Calculated properties

Au on Mo's site in 2H-MoS2 (P63/mmc) was studied in DD-RSH-CAM, where its r_min(Au–S), charge state q = 0 equals 2.35 Å, its distance of the Au atom from the lattice site, charge 0 equals 0.52 Å, its r_min(Au–S), charge state q = -1 equals 2.34 Å, its distance of the Au atom from the lattice site, charge -1 equals 0.55 Å, its r_min(Au–S), charge state q = -2 equals 2.34 Å and its distance of the Au atom from the lattice site, charge -2 equals 0.55 Å. F on O's site next to interstitial H in HfSiO4 (I41/amd) (in its lowest form at each charge) was studied in HSE06 (remark: not checked against measurements), where its V_rel (q = 0) equals 2.5 Å³, its dE_f/dε for biaxial strain in the (001) plane, tension positive, q = 0 equals -5 meV/%, its strain derivative of the defect formation energy for uniaxial stress along [100] (tensile strain positive), charge state 0, minimum over defect orientations equals -11 meV/% and its strain derivative of the defect formation energy for uniaxial stress along [100] (tensile strain positive), charge state 0, maximum over defect orientations equals 7 meV/%. Within r2SCAN+rVV10//rev-vdW-DF2, the reaction Ni(EtCp)* → Ni(cyclo[C(CHCH3)CHCHCHCH])* + H* on Si-terminated NiSi2(111) (remark: this method puts whole depositions too far uphill; a bond is so stretched that an adsorbate may be little more than its pieces) is found to have an energy of reaction with all species adsorbed separately of -0.20 eV. gas-phase CHF2CF2 fragmentation yielding CHF2 and CF2 (parent molecule: 1,1,2,2-tetrafluoroethyl radical) was studied in B2GP-PLYP-D3(BJ)//ωB97X-D3(BJ) (remark: not checked against measurements), where its bond dissociation energy D_0 equals 2.34 eV. Within r2SCAN+rVV10 with HSE06 band edges, Si on In's site in zinc-blende InSb (F-43m) (in the growth that favours it most, with chemical potentials relative to the elements of 0 eV for Si and -0.41 eV for In) (remark: an unsure finite-size correction; not checked against measurements) is found to have an E_f(q = +1, EF = E_VBM) of 0.42 eV and a formation energy (EF = Eg/2) of 0.60 eV. An O atom (bonded to 4 In at 2.10 to 2.55 Å) in amorphous In-Ga-Zn-O (In:Ga:Zn = 3:1:2) (no defects, quench #4) was studied in r2SCAN (remark: such values missed their lab check; a learned potential made the glass), where its ¹⁷O quadrupolar coupling constant C_Q equals 3.10 MHz and its quadrupolar asymmetry parameter ηQ equals 0.15. Within r2SCAN + Boltzmann transport with electron-phonon scattering, AlB2-type YB2 (P6/mmm) (remark: this method missed its lab check on Hall coefficients for a constant mean free path; the functionals disagree on the Hall coefficient's sign) is found to have a weak-field ordinary Hall coefficient at 295 K with the magnetic field along the a axis of 0.730 ×10⁻¹⁰ m³/C, a low-field ordinary Hall coeff. (295 K, B ∥ c, n-type negative) of -1.48 ×10⁻¹⁰ m³/C and an ordinary Hall coefficient R0 in the weak-field limit at 295 K, averaged over directions (negative for electron-like carriers) of -0.007 ×10⁻¹⁰ m³/C. Within r2SCAN, F on O's site in amorphous Ga2O3 (mean over sites) (remark: a learned potential made the glass; not checked against measurements) is found to have a transition level (1+/1-) below Ec of -0.22 eV.